DFT results

Formula & Symmetry & Case & Theory & Softest optical mode frequency at q = 0 (negative if unstable) [cm^-1] & Phonon-limited basal-plane resistivity at 300 K [μΩ cm] & Phonon-induced electrical resistivity in the c direction at 300 K [μΩ cm] & λ$_{ep}$ & Electron mean free path at 300 K [nm] \\
\hline
LuTiN$_{2}$ & R$\bar{3}$m & keeping the YTiN$_{2}$ lattice & DFT-r2SCAN & 142.7 & 29.82 & 24.94 & 0.605 & 4.042 \\